[transition-state theory on HSE06-D3(BJ)//r2SCAN+rVV10] a-HfO2 (6.7 OH/nm²), tetrakis(dimethylamido)hafnium adsorbed on a full inhibitor layer of 1-octanethiol (bound by OctSH + OH* → C8H17S* + H2O; 4.2 per nm²), cell footprint 1.19 nm², gas pressure set to 10 Pa (remark: not checked against measurements; one patch of a glass that a learned potential made; with estimated vibrations): common logarithm of the fraction of sites occupied by the intact molecule at equilibrium at 250 °C, disregarding reactions = -9.9
[transition-state theory on rev-vdW-DF2//r2SCAN+rVV10] pristine TiN(100), MoCl5 adsorbed on a full inhibitor layer of butanoic acid (bound by nPrCOOH → C4H7O2* + ½ H2; 5.6 per nm²), cell footprint 1.78 nm², gas pressure set to 10 Pa (remark: not checked against measurements; each molecule is taken to wait as the bound ion; the adsorbed precursor is ionized, so this holds only at about one per cell; with estimated vibrations): common logarithm of the fraction of sites occupied by the intact molecule at equilibrium at 400 °C, disregarding reactions = -3.9
[transition-state theory on r2SCAN+rVV10] Si(100)-(2×1), with one H on each dimer atom, carrying the product of Ru(dmbd)(CO)3 → Ru(dmbd)(CO)2* + CO, H2 adsorbed, cell footprint 1.18 nm², gas pressure set to 10 Pa (remark: not checked against measurements): common logarithm of the fraction of sites occupied by the intact molecule at equilibrium at 250 °C, disregarding reactions = -7.6
[transition-state theory on optB88-vdW//r2SCAN+rVV10] disordered RuO2 layer on Ru(0001), with 3.8 OH per nm² (a model of ruthenium's native oxide), tris(acetylacetonato)ruthenium adsorbed, 1.57 nm² cell, gas at 10 Pa (remark: not checked against measurements; its electronic state is in doubt; one patch of a glass that a learned potential made): common logarithm of the fraction of sites occupied by the intact molecule at equilibrium at 250 °C, disregarding reactions = -1.0
[transition-state theory on r2SCAN+rVV10] native oxide of tungsten, modeled as amorphous WO3 with 4.1 OH per nm², tricarbonyl(cycloheptatriene)molybdenum adsorbed, cell footprint 1.46 nm², gas pressure set to 10 Pa (remark: not checked against measurements; one patch of a glass that a learned potential made): common logarithm of the fraction of sites occupied by the intact molecule at equilibrium at 250 °C, disregarding reactions = -6.0
[transition-state theory on HSE06-D3(BJ)//r2SCAN+rVV10] hydroxylated α-cristobalite SiO2(101) (4.9 single silanols/nm²), (cyclopentadienyl)tris(dimethylamido)hafnium adsorbed, cell footprint 1.63 nm², gas pressure set to 10 Pa (remark: not checked against measurements): common logarithm of the fraction of sites occupied by the intact molecule at equilibrium at 250 °C, disregarding reactions = -5.2
[transition-state theory on HSE06-D3(BJ)//r2SCAN+rVV10] amorphous Al2O3 surface with 7.2 F atoms per nm², tetrakis(ethylmethylamido)hafnium adsorbed, cell footprint 2.22 nm², gas pressure set to 10 Pa (remark: not checked against measurements; includes a rearrangement of the surface; one patch of a glass that a learned potential made; the slab has a lower form): common logarithm of the fraction of sites occupied by the intact molecule at equilibrium at 250 °C, disregarding reactions = 0.0
[transition-state theory on rev-vdW-DF2//r2SCAN+rVV10] clean Ru(0001), H2 adsorbed on a full inhibitor layer of butanoic acid (bound by nPrCOOH → C4H7O2* + ½ H2; 6.3 per nm²), cell footprint 1.57 nm², gas pressure set to 10 Pa (remark: r2SCAN+rVV10 missed its lab check on layers' densities and losses): common logarithm of the fraction of sites occupied by the intact molecule at equilibrium at 250 °C, disregarding reactions = -7.7
[transition-state theory on ωB97M-V//r2SCAN+rVV10] amorphous Si3N4 with 4.3 NH2 and 4.3 NH per nm², carrying the product of N-H* + Ru(dmpd)2 → N-Ru(dmpd)* + Hdmpd, H2 adsorbed, 1.16 nm² cell, gas at 10 Pa (remark: not checked against measurements; one patch of a glass that a learned potential made; the precursor's own reaction is doubtful; the slab has a lower form): common logarithm of the fraction of sites occupied by the intact molecule at equilibrium at 250 °C, disregarding reactions = -9.3
[transition-state theory on optB88-vdW//r2SCAN+rVV10] clean W(110), H2 adsorbed on a full inhibitor layer of butyl(dimethylamino)dimethylsilane (bound by SiMe2(nBu)(NMe2) → SiC8H20N* + ½ H2; 2.0 per nm²), cell footprint 1.48 nm², gas pressure set to 10 Pa (remark: r2SCAN+rVV10 missed its lab check on layers' densities and losses): common logarithm of the fraction of sites occupied by the intact molecule at equilibrium at 250 °C, disregarding reactions = -5.6
[transition-state theory on rev-vdW-DF2//r2SCAN+rVV10] bare Cu(111), bis(acetylacetonato)dicarbonylruthenium adsorbed on a full inhibitor layer of butanethiol (bound by BuSH → C4H9S* + ½ H2; 6.1 per nm²), less one molecule per cell,, 1.48 nm² cell, gas at 10 Pa (remark: not checked against measurements; with estimated vibrations): common logarithm of the fraction of sites occupied by the intact molecule at equilibrium at 250 °C, disregarding reactions = -8.1
[transition-state theory on rev-vdW-DF2//r2SCAN+rVV10] amorphous MoO3 with 4.1 OH per nm² (a model of molybdenum's native oxide), carrying the product of O-H* + Ru(acac)3 → O-Ru(acac)2* + Hacac, H2 adsorbed, 1.46 nm² cell, gas at 10 Pa (remark: not checked against measurements; one patch of a glass that a learned potential made; the precursor's own reaction is doubtful): common logarithm of the fraction of sites occupied by the intact molecule at equilibrium at 250 °C, disregarding reactions = -7.3